DFT results

Calculations on TiNb2Mn3 (P4/mmm) (+1% uniaxial strain along [100]) with SevenNet-l3i5 (machine-learned potential) yield a strain-induced change in total energy of 0.638 meV per atom and a uniaxial tensile stress (negative in compression) of 1.468 GPa.